the tin molybdenum oxide SnMoO₄ [I4₁md, no. 109] was studied in HSEsol, where its static dielectric constant κ equals 19.0.

ZnSb2O6 [P42/mnm] was studied in Boltzmann equation in r²SCAN, where its relative coherence contribution to the lattice thermal conductivity at 300 K (r2SCAN) equals 1.86 %, its κ_ph anisotropy ratio (max/min, 300 K, r2SCAN-BTE) equals 1.05, its minimum principal component of κ_ph(300 K) from the BTE at the r²SCAN level equals 19.05 W/(m·K), its mean phonon Γ/ω (r2SCAN, 300 K) equals 1.0 % and its average κ_L at 300 K (BTE, r2SCAN) equals 19.38 W/(m·K).

Within r²SCAN+U, the zinc iron fluoride ZnFeF₄ [P2/c, no. 13] is found to have a net magnetization of 0.00 Bohr magnetons per atom.

the titanium tantalum germanide Ti₂TaGe₂ [P4/mbm, no. 127] was studied in G0W0@r²SCAN, where its hot-electron lifetime at 2 eV (G0W0) equals 7.9 fs, its λ_IMFP of electrons at an energy of 2 eV (G0W0) equals 1.8 nm, its λ_IMFP of electrons at an energy of 5 eV (G0W0) equals 0.4 nm, its quasihole lifetime at 2 eV from one-shot GW equals 6.1 fs and its inelastic mean free path (IMFP) of 2 eV holes from G₀W₀ equals 1.8 nm.

CdC2O4 [P21/c] was studied in HSE06, where its theoretical E_g^dir equals 5.17 eV.

EuGdAlO4 [I4mm] was studied in r2SCAN, where its B_0 equals 173 GPa.

NaSb₂Te₄ [R-3m, no. 166] was studied in r²SCAN+rVV10, where its B_0 equals 32 GPa.

In3AlSb4 [I-42m] was studied in phonons at Γ and the response to a field (r²SCAN+rVV10), where its total (electronic + ionic) dielectric constant passed to AMSET equals 15.2 and its effective polar-optical-phonon (POP) energy equals 22 meV.

Within r2SCAN, the bismuth zinc oxide Bi₄ZnO₉ [P2/c, no. 13] is found to have an enthalpy of formation of -1.11 eV/atom.

intermetallic Pd₂Au₇ [P-31m, no. 162] was studied in r2SCAN, where its B_0 equals 161 GPa.

ZrCuSiAs-type LaZnAsO was studied in r2SCAN, where its aa component of the lattice thermal conductivity tensor at 300 K (BTE with r2SCAN force constants) equals 7.67 W/(m·K), its b-axis κ_l at T = 300 K obtained by solving the BTE with the r²SCAN functional equals 7.67 W/(m·K), its r2SCAN BTE lattice thermal conductivity along c at 300 K equals 3.18 W/(m·K), its phonon mean free path at 50% cumulative lattice thermal conductivity at 300 K (BTE, r2SCAN) equals 22.2 nm, its mean κ_lat at 300 K with no phonon–isotope scattering (r2SCAN phonon BTE) equals 6.22 W/(m·K) and its four-phonon (4ph) share of scattering among the phonons responsible for heat transport at 300 K from the Peierls–Boltzmann equation in r2SCAN equals 6.8 %.

Within r²SCAN+rVV10, ScSeS [P-1, no. 2] is found to have an enthalpy of formation of -1.73 eV/atom.

Within Meep, on r²SCAN+U with the gap of HSE06, dehydrated dioptase (CuSiO₃) is found to have a wire-grid polarizer extinction ratio at 193 nm of 4.6 dB and a WGP transmittance at 193 nm of 62 %.

the calcium zirconium oxide Ca₂ZrO₄ [Pbam, no. 55] was studied in r2SCAN, where its aa component of the lattice thermal conductivity tensor at 300 K (BTE with r2SCAN force constants) equals 6.83 W/(m·K), its b-axis κ_l at T = 300 K obtained by solving the BTE with the r²SCAN functional equals 6.44 W/(m·K), its r2SCAN BTE lattice thermal conductivity along c at 300 K equals 13.32 W/(m·K), its phonon mean free path at 50% cumulative lattice thermal conductivity at 300 K (BTE, r2SCAN) equals 25.1 nm, its mean κ_lat at 300 K with no phonon–isotope scattering (r2SCAN phonon BTE) equals 8.96 W/(m·K) and its four-phonon (4ph) share of scattering among the phonons responsible for heat transport at 300 K from the Peierls–Boltzmann equation in r2SCAN equals 5.8 %.

Within r2SCAN, Y₃Ni₄B₄C₃ [I4/mmm, no. 139] is found to have a net magnetization of 0.00 Bohr magnetons per atom.

Within HSE06, the lanthanum aluminum oxide La₃AlO₆ [Ia-3, no. 206] is found to have a mean atomic volume of 15.5 Å3/atom.

Within r2SCAN, InGeO₃ [P-31m, no. 162] is found to have a mean atomic volume of 14.6 Å3/atom.

the hafnium tin oxide HfSnO₄ [Cmmm, no. 65] was studied in HSE06, where its theoretical band-gap energy equals 4.15 eV.

the yttrium mercury telluride Y₃HgTe₂ [Immm, no. 71] was studied in r²SCAN+rVV10, where its enthalpy of formation equals -1.25 eV/atom.

Within PBEsol, intermetallic Cu₃In [P6₃/mmc, no. 194] is found to have a B_0 of 129 GPa.

the strontium lead oxide Sr₂PbO₄ [Pbam, no. 55] (temperature: 300, mass of: Pb, mass: 53.0) was studied in Boltzmann equation in r²SCAN, with Pb's mass set to 53, where its wave-like tunneling fraction of the lattice thermal conductivity at 300 K from the Boltzmann transport equation in r2SCAN with the mass of one element altered equals 4.50 %, its four-phonon scattering fraction for heat-carrying modes at 300 K from the Boltzmann transport equation with r2SCAN and an altered atomic mass for one element equals 5.6 %, its Λ_50 at 300 K (phonon BTE, r2SCAN, mass of one element changed) equals 47.7 nm, its κ_L along a at 300 K (BTE, r2SCAN, one element's mass modified) equals 6.10 W/(m·K), its phonon thermal conductivity along the b axis at T = 300 K from r²SCAN Boltzmann transport calculations with the mass of one atomic species modified equals 6.08 W/(m·K) and its κ_L along c at 300 K (r2SCAN BTE, mass of one atomic species changed) equals 9.36 W/(m·K).

Within vdW-DF-cx, Bi₃TeS₂ [P-3m1, no. 164] is found to have a net magnetization of 0.00 Bohr magnetons per atom.

Within PBEsol, the sodium lanthanum telluride NaLa₅Te₈ [I-4, no. 82] is found to have an enthalpy of formation of -1.56 eV/atom.

TiCu5 [F-43m] was studied in r2SCAN, where its mean atomic volume equals 12.5 Å3/atom.